VSi2 in P6222, V_Si–C complex, 5 Si and 5 V around the carbon atom by DFT-r2SCAN => nearest C–Si separation 2.30 Å, nearest C–V separation 2.40 Å, distance from C to the nearest ideal Si lattice site (vacant) 0.12 Å
RhSi in Pnma, C interstitial defect, carbon in its most stable position, adjacent to 3 Si and 2 Rh, with off-site displacement of host Si by DFT-r2SCAN => nearest C–Si separation 1.76 Å, nearest C–Rh separation 2.21 Å, distance from C to the nearest ideal Si lattice site (vacant) 1.06 Å